PBE0-D3(BJ)//ωB97X-D3(BJ) gives the gas-phase ion-pair formation e⁻ + Ti(NMe2)2(OH)2 → Ti(NMe2)2(OH)⁺ + OH⁻ + e⁻ (remark: not checked against measurements) a thermochemical threshold at 0 K of 9.10 eV. PBEsol gives N in the Σ = 5 (210) symmetric tilt boundary of fcc Cu, tilt axis [001] (1.17 at/nm² of solute) (remark: the same calculation in r2SCAN missed its lab check) a solute segregation energy from its most stable site in bulk Cu to the most favourable segregation site (negative for exothermic segregation) of -0.75 eV. rev-vdW-DF2 gives SiBr₃CH₃ on Si-terminated tetragonal MoSi₂(112) a C-H bond length of the adsorbed species of 1.10 angstrom, a C-Si bond length of the adsorbed species of 1.85 angstrom and a longest intra-adsorbate Si-Br bond length of 2.25 angstrom. r2SCAN+rVV10 gives an F atom (bonded to 3 Mo of the surface) of reacted HF (split into F (on Mo) and H (on Mo)) on uncovered (110) face of molybdenum (at a coverage of 0.89/nm²) (remark: other products may be lower) a shortest F(adsorbate)–Mo(surface) bond length of 2.14 angstrom, a d_max(F–Mo) to the surface of 2.30 angstrom and a Δz above the uppermost heavy atom of the adsorbate-free surface of 1.5 angstrom. r2SCAN on HSE06 geometries gives hafnium-site tungsten (W_Hf) in monoclinic hafnium oxide (charge -1, spin 3/2, about C1 symmetry, nucleus: Hf with 7 O at 2.02 to 2.26 Å, 3.35 Å from the atom with the most spin) (remark: hardly checked against measurements for such a metal; the isotropic part lacks core polarization) an isotropic hyperfine coupling constant of ¹⁷⁷Hf of 4.81 MHz and a ¹⁷⁷Hf dipolar HFC A_dip (A∥ = A_iso + 2A_dip) of -0.22 MHz. r²SCAN predicts that an O atom (bonded to 3 In and 1 Zn at 2.08 to 2.19 Å) in amorphous In-Ga-Zn-O (In:Ga:Zn = 2:3:1) (quenched, defect-free, sample ID 1) (remark: such values missed their lab check; a learned potential made the glass) has a C_Q(¹⁷O) of 3.15 MHz and an EFG asymmetry parameter η of 0.33. ωB97M-V//r2SCAN+rVV10 predicts that the reaction OH* + toluidine → C7H8N* + H2O (toluidine = p-toluidine) on methyl-functionalized amorphous SiO₂ (model of SiOCH) with 2.8 Si-CH₃/nm² and 1.4 OH/nm² (1.45 nm² periodic slab model) (remark: not checked against measurements; one patch of a glass that a learned potential made; the slab may have a lower form) has a ΔE_rxn (separated reactants → adsorbed products) of -0.27 eV, a ΔE, separated reactants → separated products of 0.06 eV and a by-product desorption energy of 0.33 eV. r²SCAN gives a nitrogen substitutional (N_Si) in diamond cubic silicon in Fd3̄m (charge -1, C3v symmetry, atom: the defect's N, with 3 Si as neighbours) a largest principal self-force constant with all other atoms frozen of 19.8 eV/Å², an intermediate principal value of the onsite force-constant tensor Φii (all other atoms clamped) of 19.2 eV/Å² and an on-site IFC (softest axis, other atoms fixed) of 4.13 eV/Å². r²SCAN predicts that monoclinic β-Ga₂O₃ (C2/m) with 2.5% of the Ga atoms replaced by Sn (9.5×10²⁰ cm⁻³) (dopants: neutral and periodic, site neighbors: 6 O, lattice: undoped r2SCAN, SOC: off) (remark: not checked against measurements) has an EV(doped) − EV(undoped) with the host cores aligned of -0.038 eV, an unfolded spectral weight of the valence band maximum of 97 %, a tin character of the valence band edge of 0.0 %, a CBM shift upon doping, with host-core alignment of -0.096 eV, an unfolded spectral weight of the conduction band minimum of 99 % and a proportion of the CBM wavefunction residing on Sn of 3.3 %. ωB97M-V//ωB97X-D3(BJ) gives the gas-phase dissociation n-C4F9⁻ → CF3CF2CF2CF⁻ + F (parent molecule: nonafluorobutyl radical) (remark: not checked against measurements) a D(0 K) of 4.76 eV. ωB97X-D3(BJ) gives gaseous MnBr(CO)3⁻ (doublet, anion of: bromotricarbonylmanganese) a highest Hirshfeld spin population on one carbonyl ligand of 0.04. ωB97M-V//r2SCAN+rVV10 gives the reaction C4H10O3P* + H2O → BuPO3H2 + OH* at a full inhibitor layer of butylphosphonic acid (bound by BuPO3H2 + OH* → PC4H10O3* + H2O; 3.4 per nm²) on a-TiO₂ slab with 4.1 surface OH per nm² (1.46 nm² periodic slab model) (remark: r2SCAN+rVV10 missed its lab check on layers' densities and losses; one patch of a glass that a learned potential made) a ΔE_rxn (separated reactants → adsorbed products) of 1.15 eV, a ΔE, separated reactants → separated products of 1.67 eV and a by-product desorption energy of 0.52 eV. DD-RSH-CAM gives interstitial Ti in 4H-SiC in P63mc a nearest-neighbor Ti-C distance (charge state +4) of 1.96 angstrom, a nearest-neighbor Ti-C distance (charge state +3) of 1.97 angstrom, a nearest-neighbor Ti-C distance (charge state +2) of 2.09 angstrom, a nearest-neighbor Ti-C distance (charge state +1) of 2.12 angstrom, a nearest-neighbor Ti-C distance (charge state 0) of 2.13 angstrom and a nearest-neighbor Ti-C distance (charge state -1) of 2.15 angstrom. HSE06//r2SCAN+rVV10 gives the removal of one surface atom as SiCl(g) on Cl/Si₀.₅Ge₀.₅(100)-(2×1) (one Cl per dimer atom) + 0.8 O(ads) per nm² (in-plane supercell area: 1.23 nm2) (remark: not checked against measurements; a rebuilt layer, which a real surface needn't reach; an upper bound; one random arrangement of the alloy) a removal energy at the easiest site found, with any ligands taken from the surface of 5.30 eV. PBEsol at r2SCAN's lattice gives a nitrogen–lithium defect pair (N_O–Li_Ga) in monoclinic gallium oxide (charge state 0, 6-fold coordinated Ga site and 3-fold coordinated O site, C1 symmetry) a d(N–O) at the defect of 1.358 angstrom and a mean Li–O distance (defect Li to 2 O neighbours) of 1.957 angstrom. r²SCAN predicts that Sn substitution for Co at the Σ11 (113)[11̄0] symmetric tilt GB in fluorite CoSi₂ (Co substitutional site, 3.6 Å off the boundary plane, 1 solute/0.94 nm²) (remark: not checked against measurements) has an energy change on moving the solute from a substitutional site in bulk CoSi₂ to the segregation site of -0.13 eV. PW6B95-D3(BJ)//ωB97X-D3(BJ) predicts that the reaction GeCl₄(g) + Si₂H₆(g) → GeCl₃SiH₃(g) + SiH₃Cl(g) (remark: not checked against measurements) has a 298 K activation enthalpy for the singlet channel measured from the separated-reactant asymptote of 200.3 kJ/mol. r²SCAN gives the chlorine-on-oxygen substitutional defect in amorphous indium-gallium-zinc oxide (In:Ga:Zn molar ratio of 1:3:2) (O site, original bond lengths Ga–O 1.79 Å, Zn–O 1.94 and 2.10 Å, In–O 2.41 Å, EF at the CBM, referenced to ½Cl₂ and ½O₂) (remark: a learned potential made the glass; not checked against measurements; one site in one model; the ion has left its site, so it's more like an interstitial near a neutral vacancy) a ΔEf (charge -1) of 2.09 eV. CCSD(T)//ωB97X-D3(BJ) gives dissociative attachment (e + ScI → Sc + I⁻, gas phase) (remark: not checked against measurements; a ground state's spin is unsure) a thermochemical threshold at 0 K of -0.08 eV. LAK + Boltzmann transport with a constant relaxation time predicts that Re₃As₇ in Im3̄m (cell and coordinates from the r²SCAN meta-GGA) (remark: the same calculation in r2SCAN missed its lab check on Hall coefficients for a constant mean free path; the mean Hall coefficient's sign depends on the scattering that is assumed) has an ordinary RH (295 K, B → 0) of 4.82 ×10⁻¹⁰ m³/C. BEEF-vdW + harmonic transition-state theory on rescaled rev-vdW-DF2 geometries and vibrations predicts that near-surface N migration away from the bulk at stepped Ir(211) (initial state: most stable subsurface site down to 2.15 Å, final state: most stable surface site, 1.4 N atoms nm⁻²) has a base-10 logarithm of the rate constant in s⁻¹ at 200 °C of 11.7, a base-10 logarithm of the rate constant in s⁻¹ at 300 °C of 12.0 and a base-10 logarithm of the rate constant in s⁻¹ at 400 °C of 12.2. r2SCAN ΔSCF predicts that an oxygen–chlorine defect pair (O_S–Cl_S) in 2H-molybdenum disulfide in P6₃/mmc (2H polytype, at the measured lattice, charge +1, atom: O with 3 Mo at 2.05 Å, part of the defect) (remark: such values missed their lab check) has an O 1s core-level binding energy shift relative to substitutional O on the S site in charge state 0 of 0.58 eV, an initial-state component of the O 1s XPS chemical shift, referenced to oxygen substituting for sulfur in the 0 charge state of 0.55 eV and a final-state contribution to the O 1s core-level shift relative to O on the S site in charge state 0 of 0.03 eV. scalar-relativistic r2SCAN gives a free pair of neutral hydrogen and gold atoms (lowest-energy state found, separate α and β spatial orbitals) a difference between the numbers of majority- and minority-spin electrons at 0.3 Å of 0.00, a difference between the numbers of majority- and minority-spin electrons at 0.35 Å of 0.00, a difference between the numbers of majority- and minority-spin electrons at 0.4 Å of 0.00, a difference between the numbers of majority- and minority-spin electrons at 0.45 Å of 0.00, a difference between the numbers of majority- and minority-spin electrons at 0.5 Å of 0.00 and a difference between the numbers of majority- and minority-spin electrons at 0.6 Å of 0.00. scalar-relativistic MP2 predicts that an isolated pair of neutral Li and Ir atoms (lowest electronic state found, relative to the separate atoms) (remark: not checked against measurements; lacks spin-orbit coupling, which matters here) has an interatomic potential energy U(r) at r = 0.7 Å of 119.2 eV, an interatomic potential energy U(r) at r = 0.8 Å of 70.67 eV, an interatomic potential energy U(r) at r = 0.9 Å of 42.08 eV, an interatomic potential energy U(r) at r = 1 Å of 25.07 eV, an interatomic potential energy U(r) at r = 1.1 Å of 15.02 eV and an interatomic potential energy U(r) at r = 1.2 Å of 9.115 eV. RPBE on rescaled PBEsol geometries predicts that the ledge along [12̄10] characteristic of vicinal planes tilted towards (101̄0) from the (101̄1) face of ruthenium (Ru) in P6₃/mmc ((404̄3) vicinal slab, no reconstruction, step height 1 layer, terrace width 18.2 Å, short first interlayer spacing on the terrace, second-lowest-energy step-edge termination (PBEsol), minimum coordination number 6 at Ru) (remark: such dipoles came out smaller than the few measured ones) has a step dipole per period along the edge (positive values lower the work function) of 0.295 D. RPBE on r2SCAN+rVV10 geometries predicts that a polar tetragonal (P4mm) BaTiO₃(001) slab between the (001) faces of two short-circuited iron electrodes (17 cation layers, BaO-terminated, bcc Fe strained to match the film, abrupt interfaces, single domain) (remark: the same calculation in r2SCAN+rVV10 missed its lab check; sensitive to the k-mesh; carriers spilled into the film in r2SCAN+rVV10, so barriers and fields reflect a pinned band edge, not the interface; includes any change in the interface's bonding) has an electron barrier with polarization pointing away from the electrode minus that with it pointing toward the electrode of 0.02 eV. LAK on r2SCAN geometries gives a Zn atom (bonded to 3 O; to 4 O without the defect; 1.84 Å from the defect) at an O vacancy (charge 0; the missing O was bonded to 3 In and 1 Zn; nearest metals In at 1.5 Å, Zn at 1.8 Å, In at 2.3 Å, In at 2.9 Å and Zn at 3.3 Å) in amorphous In-Ga-Zn oxide (In:Ga:Zn = 5:1:6) (remark: such values missed their lab check; a learned potential made the glass) a ⁶⁷Zn NMR quadrupolar coupling parameter C_Q of -19.8 MHz. r2SCAN+rVV10//rev-vdW-DF2 gives Si₃H₈ adsorbed on the (101̄2) facet of TaSi₂ with Si as the terminating layer (remark: the same calculation in rev-vdW-DF2 missed its lab check; some starts fell apart, so it may be short-lived) an adsorption energy ΔE_ads (exothermic negative) of -1.23 eV and a ΔEf [SiH₄(g)/H₂(g) reference] of -1.04 eV. ωB97M-V without VV10//ωB97X-D3(BJ) gives gaseous SiOF(OH) (name: fluoro(hydroxo)oxosilicon) a μ of 3.03 D. HSE06 ΔSCF on r2SCAN geometries predicts that a fluorine–fluorine defect pair (F_O–F_O) in corundum (alumina) (charge -2, atom: F with 3 Al at 1.78 to 2.16 Å, 1 F at 2.13 Å and 1 O at 2.27 Å, part of the defect) (remark: such values missed their lab check, which had only other elements) has a F 1s core-level binding energy shift relative to substitutional F on the O site in charge state +1 of -3.48 eV. RPBE//r2SCAN+rVV10 predicts that the reaction 2 As (top layer) → As2(g) + a dimer vacancy (desorption of a group V dimer) at the two atoms of one dimer (bare As and bare As) on clean germanium (001) surface with a 2×1 reconstruction (2.56 nm² simulation cell) (remark: not checked against measurements; no saddle was found) has an activation energy barrier (Ea) of 3.31 eV. collision-limit rate theory on ωB97M-V//ωB97X-D3(BJ) gives the homogeneous gas reaction in which MoI₄ and Al(CH₃)₂Cl swap ligands to yield MoClI₃ and Al(CH₃)₂I (remark: not checked against measurements; no saddle was found, and the real rate may be far lower) an upper bound on log10(reaction probability per collision) at 100 °C (high-pressure limit) of -1.7, an upper bound on log10(reaction probability per collision) at 200 °C (high-pressure limit) of -1.2, an upper bound on log10(reaction probability per collision) at 300 °C (high-pressure limit) of -0.9 and an upper bound on log10(reaction probability per collision) at 400 °C (high-pressure limit) of -0.7.